DFT results

r²SCAN+SOC predicts that Nb2W5 (R-3m) has a density of states N(E) averaged over approximately EF ± 0.2 eV of 0.371 states/eV per atom.
HSE06 hybrid DFT predicts that Ga3WTi4 (P4/mmm, tetragonal) has a density of states N(E) averaged over approximately EF ± 0.2 eV of 0.337 states/eV per atom.
DFT (PBEsol) gives ordered CdS0.5Se0.5 (I41/amd, tetragonal) (at 2 GPa) a density of states N(E) averaged over approximately EF ± 0.2 eV of 0.196 states/eV per atom.
SOGGA predicts that Pd4VW (P4/mmm, tetragonal) has a density of states N(E) averaged over approximately EF ± 0.2 eV of 0.877 states/eV per atom.
DFT-LDA predicts that ZnMgSr2N (P4/mmm, tetragonal) has a density of states N(E) averaged over approximately EF ± 0.2 eV of 0.627 states/eV per atom.
HSE06 hybrid DFT gives BaPdSn (P63/mmc) a density of states N(E) averaged over approximately EF ± 0.2 eV of 0.917 states/eV per atom.
HSE06 hybrid DFT gives Zr2Ta (Cmmm, orthorhombic) a density of states N(E) averaged over approximately EF ± 0.2 eV of 1.469 states/eV per atom.
DFT (PBEsol) gives Cu4BaAs2 (Cmmm, orthorhombic) (+1.2% biaxial strain in the (100) plane) a density of states N(E) averaged over approximately EF ± 0.2 eV of 0.384 states/eV per atom and a mean in-plane stress (negative in compression) of 1.672 GPa.
N12 predicts that In3MgBa2 (Cm, monoclinic) (at 2 GPa) has a density of states N(E) averaged over approximately EF ± 0.2 eV of 0.560 states/eV per atom.
r2SCAN meta-GGA gives Al4NAs3 (Pmm2, orthorhombic) a density of states N(E) averaged over approximately EF ± 0.2 eV of 0.021 states/eV per atom.
HSE06 hybrid DFT predicts that ScNi4Cd (F-43m) (on the lattice of ScNi4Zn) has a density of states N(E) averaged over approximately EF ± 0.2 eV of 0.384 states/eV per atom.
DFT (PBEsol) predicts that MoCo (P4/mmm) (+2% biaxial strain in the (001) plane, other dimensions held) has a density of states N(E) averaged over approximately EF ± 0.2 eV of 0.740 states/eV per atom, a ⟨vF⟩ of 4.628 10⁵ m/s, an E_strain of 18.97 meV/atom and a mean in-plane stress (negative in compression) of 11.90 GPa.